We ran DFT-LDA on AlH3 (R-3c) (at 3 GPa) and found that its stiffness matrix element C33 is 148.3 GPa, its stiffness matrix element C44 is 67.85 GPa, its νH is 0.125, its speed of sound (longitudinal, polycrystalline) is 8.784 km s⁻¹, its isotropic aggregate VS is 5.752 km s⁻¹ and its θD from elastic constants is 967.2 K.